1. RhSi (space group P213), free-standing [100] nanowire (d = 0.84 nm), 20 atoms per repeat, as Rh10Si10, 300 K, current along the wire, by projection on atomic spheres: DFT-r2SCAN proportion of the total ballistic conductance G_bal on atoms with reduced coordination 87.0 %
2. Co (space group P63/mmc), free-standing [10-10] nanowire (d = 0.93 nm), 28 atoms per repeat, 300 K, current along the wire, by projection on atomic spheres: DFT-PBEsol proportion of the total ballistic conductance G_bal on atoms with reduced coordination 74.0 %
3. TiN (space group Fm-3m), free-standing 0.94 nm diameter [111] nanowire, 54 atoms per repeat, as Ti27N27, 300 K, current along the wire, by projection on atomic spheres: DFT-r2SCAN (remark: magnetic here, unlike the bulk, perhaps spuriously; functionals differ widely on its moments; the k-mesh may miscount a channel) proportion of the total ballistic conductance G_bal on atoms with reduced coordination 68.0 %
4. Ir (space group Fm-3m), freestanding 1.77 nm (110) film, 13 atomic layers, 300 K, current along [1-10], by projection on atomic spheres: DFT-r2SCAN proportion of the total ballistic conductance G_bal in atomic plane 7, counting from the top 7.4 %
5. Al2Cu (space group I4/mcm), freestanding 2.26 nm (110) film, 21 atomic layers, both faces Al-terminated and cut 1.35 Å above the next Al layer, 300 K, current along [001], by projection on atomic spheres: DFT-r2SCAN G_layer/G_total (ballistic, layer 7 from the top, Cu) 10.4 %, G_layer/G_total (ballistic, layer 8 from the top, Al) 2.1 %, G_layer/G_total (ballistic, layer 9 from the top, Al) 4.5 %, G_layer/G_total (ballistic, layer 10 from the top, Al) 2.1 %, G_layer/G_total (ballistic, layer 11 from the top, Cu) 10.8 %
6. Cu (space group Fm-3m), freestanding 0.76 nm (110) film, 6 atomic layers, with 5.5 Cl atoms/nm² adsorbed in an ordered layer on the top face, 300 K, current along [1-10], by projection on atomic spheres: DFT-r2SCAN G_ads/G_total (ballistic, adsorbed Cl) 2.4 %, proportion of the total ballistic conductance G_bal in atomic plane 1, counting from the top 14.9 %, proportion of the total ballistic conductance G_bal in atomic plane 2, counting from the top 16.6 %, proportion of the total ballistic conductance G_bal in atomic plane 3, counting from the top 16.4 %, proportion of the total ballistic conductance G_bal in atomic plane 4, counting from the top 17.2 %, proportion of the total ballistic conductance G_bal in atomic plane 5, counting from the top 16.6 %
7. NiAl (space group Pm-3m), free-standing 1.42 nm thick (110) film, 7 atomic layers, 300 K, current along [001], by projection on atomic spheres: DFT-r2SCAN proportion of the total ballistic conductance G_bal on the Al and Ni atoms of plane 1 from the top 16.5 %, proportion of the total ballistic conductance G_bal on the Al and Ni atoms of plane 2 from the top 13.4 %, proportion of the total ballistic conductance G_bal on the Al and Ni atoms of plane 3 from the top 13.4 %, proportion of the total ballistic conductance G_bal on the Al and Ni atoms of plane 4 from the top 13.3 %
8. NiSi (space group Pnma), free-standing [001] nanowire (d = 0.74 nm), 20 atoms per repeat, as Ni10Si10, 300 K, current along the wire, by projection on atomic spheres: DFT-r2SCAN (remark: partly reconstructed from the ideal cut; very sensitive to the Fermi level) proportion of the total ballistic conductance G_bal on atoms with reduced coordination 85.0 %
9. CoSi (space group P213), free-standing [100] nanowire (d = 1.21 nm), 48 atoms per repeat, as Co24Si24, 300 K, current along the wire, by projection on atomic spheres: DFT-r2SCAN (remark: magnetic here, unlike the bulk, perhaps spuriously; functionals differ widely on its moments; the k-mesh may miscount a channel) proportion of the total ballistic conductance G_bal on atoms with reduced coordination 63.0 %
10. MoP (space group P-6m2), freestanding 4.93 nm (0001) film, 31 atomic layers, both faces Mo-terminated, 300 K, current along [11-20], by projection on atomic spheres: DFT-r2SCAN G_layer/G_total (ballistic, layer 1 from the top, Mo) 6.9 %, G_layer/G_total (ballistic, layer 2 from the top, P) 0.2 %, G_layer/G_total (ballistic, layer 3 from the top, Mo) 7.7 %, G_layer/G_total (ballistic, layer 4 from the top, P) 0.4 %, G_layer/G_total (ballistic, layer 5 from the top, Mo) 5.7 %, G_layer/G_total (ballistic, layer 6 from the top, P) 0.4 %
11. ScAl3 (space group Pm-3m), freestanding 1.89 nm (111) film, 8 atomic layers, with 3.5 N atoms/nm² adsorbed in an ordered layer on the top face, 300 K, current along [10-1], by projection on atomic spheres: DFT-r2SCAN proportion of the total ballistic conductance G_bal on the Al and Sc atoms of plane 6 from the top 10.8 %, proportion of the total ballistic conductance G_bal on the Al and Sc atoms of plane 7 from the top 14.4 %, proportion of the total ballistic conductance G_bal on the Al and Sc atoms of plane 8 from the top 17.1 %
12. AlRh (space group Pm-3m), free-standing [111] nanowire (d = 1.55 nm), 74 atoms per repeat, as Al37Rh37, 300 K, current along the wire, by projection on atomic spheres: DFT-r2SCAN (remark: a slightly lower magnetic state may exist; the k-mesh may miscount a channel) proportion of the total ballistic conductance G_bal on atoms with reduced coordination 72.0 %
13. AlIr (space group Pm-3m), free-standing [111] nanowire (d = 1.56 nm), 74 atoms per repeat, as Al37Ir37, 300 K, current along the wire, by projection on atomic spheres: DFT-r2SCAN (remark: the k-mesh may miscount a channel) proportion of the total ballistic conductance G_bal on atoms with reduced coordination 69.0 %
14. Al (space group Fm-3m), freestanding 1.83 nm (110) film, 13 atomic layers, 300 K, current along [1-10], by projection on atomic spheres: DFT-r2SCAN proportion of the total ballistic conductance G_bal in atomic plane 1, counting from the top 8.4 %, proportion of the total ballistic conductance G_bal in atomic plane 2, counting from the top 7.8 %, proportion of the total ballistic conductance G_bal in atomic plane 3, counting from the top 7.5 %, proportion of the total ballistic conductance G_bal in atomic plane 4, counting from the top 7.6 %, proportion of the total ballistic conductance G_bal in atomic plane 5, counting from the top 7.4 %, proportion of the total ballistic conductance G_bal in atomic plane 6, counting from the top 7.7 %
15. Mo (space group Im-3m), free-standing [111] nanowire (d = 1.18 nm), 19 atoms per repeat, 300 K, current along the wire, by projection on atomic spheres: DFT-r2SCAN proportion of the total ballistic conductance G_bal on atoms with reduced coordination 80.0 %
16. AlCo (space group Pm-3m), freestanding 1.22 nm (111) film, 15 atomic layers, both faces Al-terminated, 300 K, current along [10-1], by projection on atomic spheres: DFT-PBEsol G_layer/G_total (ballistic, layer 7 from the top, Al) 0.5 %, G_layer/G_total (ballistic, layer 8 from the top, Co) 8.6 %
17. W (space group Im-3m), freestanding 1.11 nm (100) film, 7 atomic layers, 300 K, current along [001], by projection on atomic spheres: DFT-r2SCAN (remark: the relaxation wasn't fully converged; magnetic here, unlike the bulk, perhaps spuriously; functionals differ widely on its moments) proportion of the total ballistic conductance G_bal in atomic plane 1, counting from the top 29.9 %, proportion of the total ballistic conductance G_bal in atomic plane 2, counting from the top 7.0 %, proportion of the total ballistic conductance G_bal in atomic plane 3, counting from the top 10.7 %, proportion of the total ballistic conductance G_bal in atomic plane 4, counting from the top 4.8 %
18. WC (space group P-6m2), free-standing 4.97 nm thick (0001) film, 35 atomic layers, both faces W-terminated, 300 K, current along [11-20], by projection on atomic spheres: DFT-r2SCAN G_layer/G_total (ballistic, layer 7 from the top, W) 3.7 %, G_layer/G_total (ballistic, layer 8 from the top, C) 0.7 %, G_layer/G_total (ballistic, layer 9 from the top, W) 3.9 %, G_layer/G_total (ballistic, layer 10 from the top, C) 0.8 %, G_layer/G_total (ballistic, layer 11 from the top, W) 4.1 %, G_layer/G_total (ballistic, layer 12 from the top, C) 0.9 %
19. MoSi2 (space group I4/mmm), free-standing 1.17 nm thick (001) film, 9 atomic layers, both faces Si-terminated and cut 1.29 Å above the next Mo layer, with 9.7 F atoms/nm² adsorbed in an ordered layer on the top face, 300 K, current along [010], by projection on atomic spheres: DFT-r2SCAN G_layer/G_total (ballistic, layer 6 from the top, Si) 0.9 %, G_layer/G_total (ballistic, layer 7 from the top, Si) 0.7 %, G_layer/G_total (ballistic, layer 8 from the top, Mo) 25.7 %, G_layer/G_total (ballistic, layer 9 from the top, Si) 8.3 %
20. TiSi (space group Pnma), freestanding 1.09 nm (010) film, 6 atomic layers, 300 K, current along [001], by projection on atomic spheres: DFT-r2SCAN proportion of the total ballistic conductance G_bal on the Ti and Si atoms of plane 1 from the top 27.4 %, proportion of the total ballistic conductance G_bal on the Ti and Si atoms of plane 2 from the top 11.3 %, proportion of the total ballistic conductance G_bal on the Ti and Si atoms of plane 3 from the top 11.4 %
21. CoSi2 (space group Fm-3m), freestanding 3.99 nm (111) film, 39 atomic layers, both faces Si-terminated and cut 0.77 Å above the next Co layer, 300 K, current along [10-1], by projection on atomic spheres: DFT-r2SCAN G_layer/G_total (ballistic, layer 13 from the top, Si) 0.7 %, G_layer/G_total (ballistic, layer 14 from the top, Co) 5.5 %, G_layer/G_total (ballistic, layer 15 from the top, Si) 0.8 %, G_layer/G_total (ballistic, layer 16 from the top, Si) 0.8 %, G_layer/G_total (ballistic, layer 17 from the top, Co) 5.7 %, G_layer/G_total (ballistic, layer 18 from the top, Si) 0.7 %
22. Ag (space group Fm-3m), freestanding 1.85 nm (100) film, 9 atomic layers, 300 K, current along [011], by projection on atomic spheres: DFT-r2SCAN proportion of the total ballistic conductance G_bal in atomic plane 1, counting from the top 10.2 %, proportion of the total ballistic conductance G_bal in atomic plane 2, counting from the top 10.8 %, proportion of the total ballistic conductance G_bal in atomic plane 3, counting from the top 11.6 %, proportion of the total ballistic conductance G_bal in atomic plane 4, counting from the top 11.6 %, proportion of the total ballistic conductance G_bal in atomic plane 5, counting from the top 11.9 %
23. TiSi2 (space group Fddd), free-standing 1.07 nm thick (001) film, with a the shortest axis and c the longest, 5 atomic layers, with 5.1 H atoms/nm² adsorbed in an ordered layer on the top face, 300 K, current along [1-10], by projection on atomic spheres: DFT-r2SCAN G_ads/G_total (ballistic, adsorbed H) 0.4 %, proportion of the total ballistic conductance G_bal on the Ti and Si atoms of plane 1 from the top 21.0 %, proportion of the total ballistic conductance G_bal on the Ti and Si atoms of plane 2 from the top 16.8 %, proportion of the total ballistic conductance G_bal on the Ti and Si atoms of plane 3 from the top 17.3 %, proportion of the total ballistic conductance G_bal on the Ti and Si atoms of plane 4 from the top 15.8 %, proportion of the total ballistic conductance G_bal on the Ti and Si atoms of plane 5 from the top 28.8 %
24. Au (space group Fm-3m), freestanding 1.91 nm (111) film, 8 atomic layers, 300 K, current along [10-1], by projection on atomic spheres: DFT-r2SCAN proportion of the total ballistic conductance G_bal in atomic plane 1, counting from the top 13.3 %, proportion of the total ballistic conductance G_bal in atomic plane 2, counting from the top 12.1 %, proportion of the total ballistic conductance G_bal in atomic plane 3, counting from the top 12.3 %, proportion of the total ballistic conductance G_bal in atomic plane 4, counting from the top 12.3 %
25. RuAl (space group Pm-3m), free-standing 2.32 nm thick (110) film, 11 atomic layers, 300 K, current along [001], by projection on atomic spheres: DFT-r2SCAN (remark: magnetic here, unlike the bulk, perhaps spuriously; functionals differ widely on its moments) proportion of the total ballistic conductance G_bal on the Al and Ru atoms of plane 1 from the top 9.5 %, proportion of the total ballistic conductance G_bal on the Al and Ru atoms of plane 2 from the top 8.6 %, proportion of the total ballistic conductance G_bal on the Al and Ru atoms of plane 3 from the top 8.8 %, proportion of the total ballistic conductance G_bal on the Al and Ru atoms of plane 4 from the top 9.2 %, proportion of the total ballistic conductance G_bal on the Al and Ru atoms of plane 5 from the top 9.0 %, proportion of the total ballistic conductance G_bal on the Al and Ru atoms of plane 6 from the top 9.5 %
26. Ru (space group P63/mmc), freestanding 1.49 nm (0001) film, 7 atomic layers, 300 K, current along [11-20], by projection on atomic spheres: DFT-r2SCAN proportion of the total ballistic conductance G_bal in atomic plane 1, counting from the top 18.6 %, proportion of the total ballistic conductance G_bal in atomic plane 2, counting from the top 11.6 %, proportion of the total ballistic conductance G_bal in atomic plane 3, counting from the top 13.1 %, proportion of the total ballistic conductance G_bal in atomic plane 4, counting from the top 13.6 %
27. Rh (space group Fm-3m), free-standing [100] nanowire (d = 0.83 nm), 15 atoms per repeat, 300 K, current along the wire, by projection on atomic spheres: DFT-r2SCAN (remark: magnetic here, unlike the bulk, perhaps spuriously; functionals differ widely on its moments; a lower magnetic state may have been missed) proportion of the total ballistic conductance G_bal on atoms with reduced coordination 81.0 %
28. AlPt (space group P213), freestanding 1.72 nm (110) film, 30 atomic layers, both faces Al-terminated and cut 0.65 Å above the next Al/Pt layer, 300 K, current along [001], by projection on atomic spheres: DFT-r2SCAN G_layer/G_total (ballistic, layer 7 from the top, Al) 0.6 %, proportion of the total ballistic conductance G_bal on the Al and Pt atoms of plane 8 from the top 4.5 %, G_layer/G_total (ballistic, layer 9 from the top, Pt) 4.4 %, G_layer/G_total (ballistic, layer 10 from the top, Pt) 4.1 %, proportion of the total ballistic conductance G_bal on the Al and Pt atoms of plane 11 from the top 4.1 %, G_layer/G_total (ballistic, layer 12 from the top, Al) 0.4 %